DFT results

[DFT (r2SCAN)] rhombohedral LiBi(BO₃)₂ (space group #148): ΔHf = -2.0 eV atom⁻¹
[DFT (r2SCAN)] Y4ScS5 (space group I4/mmm): elastic shear modulus = 50.0 GPa, E = 129 GPa, Poisson's ratio = 0.29, theoretical density = 4.54 g cm⁻³, bulk modulus B = 100 GPa, universal anisotropy = 2.4
[r2SCAN+U shifted to the HSE06 gap] triclinic CuMn₂Ti₃(PO₄)₆ (space group #1): long-wavelength refractive index = 1.75, high-frequency dielectric constant ε∞ = 3.05, RI at 589 nm = 1.78, long-wavelength birefringence = 0.027, birefringence value (Δn) at λ = 589 nm = 0.028, Abbe number Vd = 37
[DFT (r2SCAN)] LaAg3Ti4O12 (space group Im-3): Curie temperature = 82 K, T_ord (mean field) = 94 K, Curie–Weiss temperature = 94 K, bandwidth of spin-wave excitations = 99 meV
[r2SCAN+rVV10] triclinic C₄H₈CuO₆ (space group #2): bulk modulus B0 = 21 GPa
[DFT (r2SCAN)] rhombohedral Sr₃IrO₆ (space group #148): elastic shear modulus = 34.8 GPa, E = 93.4 GPa, Poisson's ratio = 0.34, theoretical density = 5.75 g cm⁻³, bulk modulus B = 99.4 GPa, universal anisotropy = 0.33
[DFT (r2SCAN)] tetragonal Sr₂MgPt₃Al₄ (space group #115): interband ε2 at 3 eV = 4.9, interband ε2 at 5 eV = 6.4
[r2SCAN+rVV10] rhombohedral Fe(H₂PO₂)₃ (ferric hypophosphite) (space group #148): ab-plane hole mass = 6.2 mₑ, c-axis hole mass mh,c = 5.6 mₑ
[r2SCAN+U] monoclinic Ca₂MgNpO₆ (space group #14): saturation magnetic polarisation Js = 0.092 T
[DFT (r2SCAN)] Y3Ga7Al2 (space group Cmmm): interband ε2 at 0.5 eV = 77, interband ε2 at 0.75 eV = 59, interband ε2 at 1 eV = 41, interband ε2 at 1.25 eV = 37, interband ε2 at 1.5 eV = 33, interband ε2 at 2 eV = 29
[r2SCAN+rVV10] La4BiSe3 (space group Pmmm): occupied Bi 6p band centre relative to EF = -2.48 eV, Se 4p electron count per atom (filled states) = 4.5, occupied Se 4p band centre relative to EF = -4.39 eV
[DFT (r2SCAN)] rhombohedral La₂Rh₃Ge (space group #166): average Bader volume of La = 19.8 Å^3, average Bader volume of Rh = 19.3 Å^3, average Bader volume of Ge = 16.5 Å^3